Calculated properties

Compound & Space group & Theory & Result \\
\hline
Al4 Co5 V1 & P4/mmm & DFT-r2SCAN & nearest neighbours (Co–Al) 2.46 Å; nearest neighbours (V–Co) 2.46 Å \\
K4 Np3 S8 Zr1 & R$\bar{3}$m & r2SCAN+rVV10 & largest spin moment within a sphere 3.64 μB \\
CaCePt4 & F-43m & DFT-r2SCAN & reflectance (450 nm) 53 %; reflectance (550 nm) 54 %; reflectance (633 nm) 58 %; reflectance (650 nm) 58 % \\
Co5 Ni1 Se12 & C2/m & r2SCAN+rVV10 & calculated band gap 0.00 eV \\
diantimony pentoxide & Cmmm & DFT-r2SCAN & nearest neighbours (Sb–O) 1.89 Å \\
Fe6 Ge5 & C2/m & DFT-r2SCAN & states at the Fermi level 0.42 per eV per atom \\
MgPdTe & Pnma & DFT-r2SCAN & sunlight absorbed by an opaque piece 62 %; daylight through a 10 nm film 41 %; width of hyperbolic range 0.00 eV; mean interband ε2 from 800 to 2500 nm 7.6 \\
Lu1 O6 Sr2 U1 & Fm$\bar{3}$m & r2SCAN+U & electron effective mass 4.60 m_e \\
Au1 La2 Zn7 & P$\bar{4}$m2 & DFT-r2SCAN & mean Bader basin volume (La) 23.0 Å³; mean Bader basin volume (Au) 25.1 Å³; mean Bader basin volume (Zn) 17.9 Å³ \\
Ca4 Rh1 & Pm$\bar{3}$m & DFT-r2SCAN & permittivity at 633 nm (ε1) -5.0; permittivity at 633 nm (ε2) 9.8 \\
Cu1 Ga1 Hf4 & P4/mcc & DFT-r2SCAN & width of hyperbolic range 0.00 eV; mean interband ε2 from 800 to 2500 nm 43 \\
Ag1 F9 Na2 Rb3 & C2/m & DFT-r2SCAN & resistivity times mean free path along worst axis 268 ×10⁻¹⁶ Ω m²; spin polarisation of current 100 % \\